monoclinic VSn2S5Se (Cm), sheet, number of layers: 1 by vdW-DF → magnetic moment 0.11 μB per atom
(100)-oriented tetragonal CaPdMnGe2 surface (I-4m2), 6.2 Å thick film by r2SCAN+rVV10 → magnetic moment 0.80 μB per atom
CsNiI3 (P63/mmc), (10-10) surface, 20.5 Å film by MS-PBEl (remark: not the ground state) → magnetic moment 0.40 μB per atom
(110)-oriented tetragonal TiVC surface (I-42d), 7.3 Å thick film by PBEsol → magnetic moment 0.19 μB per atom
(100)-oriented tetragonal URu2Si2 surface (I4/mmm), 6.2 Å thick film by LDA (remark: not the ground state) → magnetic moment 0.42 μB per atom
CoNi2Zn (I4/mmm) by SOGGA → magnetic moment 0.59 μB per atom
Fe5AlSi4 (P4/mmm), (101) surface, 8.1 Å film by PBEsol → magnetic moment 0.34 μB per atom
tetragonal Ti3Co2 (P4/mmm) by PBEsol (remark: doubtful: two programs disagree under PBEsol) → magnetic moment 0.19 μB per atom
trigonal MnTe2 (P-3m1), sheet, number of layers: 1 by LDA (VWN) → magnetic moment 0.90 μB per atom
LiSr2RuO6 (I4/m), (100) surface, 5.4 Å film by r2SCAN → magnetic moment 0.10 μB per atom
(001)-oriented tetragonal CrIr4 surface (I4/m), 7.5 Å thick film by PBEsol → magnetic moment 0.14 μB per atom
RuCo2Ni3Al6 (P2/m), (100) surface, 6.0 Å film by r2SCAN (remark: doubtful: the cell isn't fully relaxed) → magnetic moment 0.21 μB per atom
(010)-oriented orthorhombic Pt6NiZn2 surface (Fmmm), 11.2 Å thick film by PBEsol → magnetic moment 0.11 μB per atom
rhombohedral Mn3C2 (R-3c) by r2SCAN → magnetic moment 1.36 μB per atom
Cs4RuO4 (I4/m) by BEEF-vdW (remark: not the ground state) → magnetic moment 0.22 μB per atom
Co, (0001) film, around 10 Å in thickness by WC → magnetic moment 1.60 μB per atom
BaMo2F8 (Immm), (010) surface, 12.5 Å film by BEEF-vdW (remark: not the ground state) → magnetic moment 0.55 μB per atom
tetragonal VTl2F4 (I4/mmm) by r2SCAN → magnetic moment 0.41 μB per atom
(110)-oriented tetragonal MnCo4Al5 surface (P4/mmm), 4.0 Å thick film by PBEsol → magnetic moment 0.42 μB per atom
(001)-oriented orthorhombic FeAl surface (Imma), 16.3 Å thick film by PBEsol → magnetic moment 0.88 μB per atom
(001)-oriented orthorhombic Ti2NbPt3 surface (Imma), 17.7 Å thick film by PBEsol → magnetic moment 0.00 μB per atom
(010)-oriented orthorhombic Co4Ni surface (Immm), 3.5 Å thick film by r2SCAN → magnetic moment 1.68 μB per atom
CrPd2Au6 (C2/m), (010) surface, 7.9 Å film by r2SCAN (remark: not the ground state) → magnetic moment 0.50 μB per atom
FeCo2Pt (P4mm), (110) surface, 7.4 Å film by HSE06 → magnetic moment 1.89 μB per atom
GdLa2O3, (10-10) film, about 9 Å thick (on the ordered crystal's own axes) by r2SCAN → magnetic moment 1.21 μB per atom
BaMnAs2O8 (C2/m), (100) surface, 12.1 Å film by HISS (remark: not the ground state) → magnetic moment 0.14 μB per atom
(110)-oriented cubic TiMnIrZn surface (F-43m), 6.3 Å thick film by r2SCAN (remark: doubtful) → magnetic moment 0.75 μB per atom
(11-20)-oriented trigonal LiTiTe2 surface (P-3m1), 9.7 Å thick film by PBEsol → magnetic moment 0.00 μB per atom
MnPd3Al4 (P4/mmm), (110) surface, 10.5 Å film by HSE06 → magnetic moment 0.45 μB per atom
monoclinic CePd2Al8 (C2/m) by rVV10 → magnetic moment 0.07 μB per atom
tetragonal Fe2PtPdGaSi (P4mm) by SCAN+rVV10 → magnetic moment 0.82 μB per atom
(10-11)-oriented trigonal BaV2F6 surface (P-31m), 14.3 Å thick film by PBEsol (remark: not the ground state) → magnetic moment 0.67 μB per atom